{"formula": "MgTe1−xSex (x = 0.111)", "sg": "F-43m", "case": "disordered solid solution", "xc": "r2SCAN+rVV10", "mean nearest-neighbour Mg–Te distance [Å]": 2.78, "mean nearest-neighbour Mg–Se distance [Å]": 2.61}
{"formula": "ScxMo1−xN (x = 0.625)", "sg": "Fm-3m", "case": "disordered solid solution", "xc": "DFT-r2SCAN", "mean nearest-neighbour Sc–N distance [Å]": 2.21, "mean nearest-neighbour Mo–N distance [Å]": 2.21}
{"formula": "Sc0.25Cr0.75N", "sg": "Fm-3m", "case": "random alloy", "xc": "DFT-r2SCAN", "mean nearest-neighbour Sc–N distance [Å]": 2.16, "mean nearest-neighbour Cr–N distance [Å]": 2.10}
{"formula": "Hf0.5Zr0.5S3", "sg": "P21/m", "case": "random alloy", "xc": "r2SCAN+rVV10", "mean nearest-neighbour Hf–S distance [Å]": 2.62, "mean nearest-neighbour Zr–S distance [Å]": 2.64}
{"formula": "RuSi1−xZrx (x = 0.767)", "sg": "Pm-3m", "case": "disordered solid solution", "xc": "DFT-r2SCAN", "mean nearest-neighbour Ru–Si distance [Å]": 2.70, "mean nearest-neighbour Ru–Zr distance [Å]": 2.78}
{"formula": "ScxV1−xNi2Sn (x = 0.75)", "sg": "Fm-3m", "case": "disordered solid solution", "xc": "DFT-r2SCAN", "mean nearest-neighbour Sc–Ni distance [Å]": 2.74, "mean nearest-neighbour V–Ni distance [Å]": 2.50}
{"formula": "VxSc1−xB2 (x = 0.25)", "sg": "P6/mmm", "case": "disordered solid solution", "xc": "DFT-r2SCAN", "mean nearest-neighbour V–B distance [Å]": 2.44, "mean nearest-neighbour Sc–B distance [Å]": 2.48}
{"formula": "(SbxY1−x)2S3 (x = 0.875)", "sg": "Pnma", "case": "disordered solid solution", "xc": "r2SCAN+rVV10", "mean nearest-neighbour Sb–S distance [Å]": 2.66, "mean nearest-neighbour Y–S distance [Å]": 2.80}
{"formula": "LaxY1−xIr3B2 (x = 0.467)", "sg": "P6/mmm", "case": "disordered solid solution", "xc": "DFT-r2SCAN", "mean separation between nearest-neighbor lanthanum atoms [Å]": 3.10, "mean nearest-neighbour La–Y distance [Å]": 3.13, "mean nearest-neighbour La–Ir distance [Å]": 3.18, "mean nearest-neighbour La–B distance [Å]": 3.17, "mean separation between nearest-neighbor yttrium atoms [Å]": 3.12, "mean nearest-neighbour Y–Ir distance [Å]": 3.15}
{"formula": "(NixMg1−x)2GeO4 (x = 0.625)", "sg": "Fd-3m", "case": "disordered solid solution", "xc": "r2SCAN+U", "mean nearest-neighbour Ni–O distance [Å]": 2.06, "mean nearest-neighbour Mg–O distance [Å]": 2.06}
{"formula": "GexPb1−xTe (x = 0.629)", "sg": "R3m", "case": "disordered solid solution", "xc": "r2SCAN+rVV10", "mean nearest-neighbour Ge–Te distance [Å]": 3.09, "mean nearest-neighbour Pb–Te distance [Å]": 3.22}
{"formula": "(InxAl1−x)2O3 (x = 0.104)", "sg": "R-3c", "case": "disordered solid solution", "xc": "DFT-r2SCAN", "mean nearest-neighbour In–O distance [Å]": 2.11, "mean nearest-neighbour Al–O distance [Å]": 1.93}